Formula & Space group & Case & Theory & Remark & Result \\
\hline
Rh2O3(II)-type diiron trioxide & Pbcn & (100) facet, 3.4 Å film & DFT (PBEsol) & - & mean density of states in a window of roughly ±0.2 eV centred on E_F 0.664 states/eV per atom; spin polarization ratio near the Fermi energy -63.31 %; maximum local spin moment 2.459 μ_B \\
Mg8Pd2Sn3 & Cmmm & (100) facet, 13.0 Å film & OFR2 & doubtful: it includes the strain energy of another functional's geometry & surface energy σ 0.59 J/m2 \\
Ni7Cu2 & P-62m & (10-10) surface, 17.6 Å film & BEEF-vdW & - & calculated band gap E_g 0.00 eV \\
CaSc4Zn5 & P4/mmm & (101) facet, 9.9 Å film & hybrid DFT (HSE06) & - & WF 3.43 eV \\
Ta2MnFe & Fm-3m & - & r2SCAN+SOC & - & total magnetic moment per atom 0.26 μB per atom \\
La3YNi8 & Cm & neutral Ni vacancy (V_Ni) (site 1 of 4), 36-atom cell, from the pure elements & hybrid DFT (HSE06) & doubtful: it includes the strain energy of another functional's geometry & formation enthalpy 1.44 eV \\
HfZrMoIr & F-43m & neutral Hf-on-Ir antisite, 32-atom cell, from the pure elements & DFT (r2SCAN) & - & formation enthalpy 2.20 eV \\
HfVS2Se2 & C2/m & - & rVV10 & - & total magnetic moment per atom 0.17 μB per atom \\
Rb2CdSnCl6 & R-3 & - & hybrid DFT (HSE06) & - & calculated band gap E_g 2.98 eV \\
Ir4Pt5 & I4/mmm & - & HSE03 & - & calculated band gap E_g 0.00 eV \\
ZrP2O6F2 & P-3m1 & sheet, 2 layers & r2SCAN+D3(BJ)-ATM & - & calculated band gap E_g 4.86 eV \\
FeCo7 & P-6m2 & - & HISS & - & mean density of states in a window of roughly ±0.2 eV centred on E_F 0.307 states/eV per atom; spin polarization ratio near the Fermi energy -37.76 %; maximum local spin moment 2.997 μ_B \\